DFT results

At the DFT-r2SCAN level, NiRh4Ga3 [Pmmm] shows a theoretical energy gap of 0.0 eV.
According to DFT-r2SCAN, Mg$_{3}$Ni$_{8}$Sn [R3m] has a C$_{abs}$/V of a small sphere in water (400–700 nm) of 23 μm²/μm³ and a C$_{abs}$/V of a small sphere in water (700–1350 nm) of 4.3 μm²/μm³.
According to r2SCAN+rVV10, Sr$_{2}$InTeS$_{5}$ [Cmc2$_{1}$] has a mean Bader atomic volume of strontium of 19.2 Å³, a mean Bader atomic volume of indium of 17.8 Å³, a mean Bader atomic volume of tellurium of 23.3 Å³ and a mean Bader atomic volume of sulfur of 29.2 Å³.
According to r2SCAN+rVV10, Na$_{2}$AuInI$_{6}$ [R3] has a mean net atomic charge of Na from Bader analysis of 0.86 e, a mean net atomic charge of Au from Bader analysis of 0.04 e, a mean net atomic charge of In from Bader analysis of 1.21 e and a mean net atomic charge of I from Bader analysis of -0.50 e.
According to DFT-r2SCAN, Sr$_{2}$AuAl$_{7}$ [P$\bar{4}$m2] has a mean ε2 over 800–2500 nm (interband only, no Drude term) of 30.
According to DFT-r2SCAN, FePd$_{6}$Au [P4/mmm] has a theoretical energy gap of 0.0 eV.
According to DFT-r2SCAN, K$_{3}$LiZn$_{2}$F$_{8}$ [P$\bar{3}$m1] has a hole effective mass m$_{h}$* in the (001) plane of 5.1 m₀.
At the DFT-r2SCAN level, ZrCo$_{2}$Ni$_{4}$ [I4/mmm] shows a N_4d(E$_{F}$) of Zr in states/(eV·Zr atom) of 0.71, a N_3d(E$_{F}$) of Co in states/(eV·Co atom) of 0.80 and a N_3d(E$_{F}$) of Ni in states/(eV·Ni atom) of 0.76.
According to r2SCAN+U, CuMg$_{6}$MnO$_{8}$ [P4/mmm] has a modulus of rigidity (G) of 100 GPa, an elastic modulus (E) of 251 GPa, a Poisson's ratio of 0.25, a calculated density of 4.28 g/cm3, a modulus of hydrostatic compression of 170 GPa and a universal elastic anisotropy index of 0.51.
According to DFT-r2SCAN, MnPd$_{3}$Pt$_{2}$ [Cmmm] has a second-order elastic constant C$_{11}$ of 253 GPa, a second-order elastic constant C$_{12}$ of 176 GPa, a second-order elastic constant C$_{13}$ of 176 GPa, a second-order elastic constant C$_{22}$ of 256 GPa, a second-order elastic constant C$_{23}$ of 152 GPa and a second-order elastic constant C$_{33}$ of 255 GPa.
According to DFT-r2SCAN, VMnB$_{2}$ [Pnma] has a bulk resistivity times mean free path along the axis where the product is largest of 28.7 ×10⁻¹⁶ Ω m².
At the DFT-r2SCAN level, Na$_{3}$Al(PO$_{4}$)$_{2}$ [C2/m] shows a m$_{e}$* at 8° from [10$\bar{1}$] of 0.47 m₀ and a conduction-band effective mass normal to that direction of 0.51 m₀.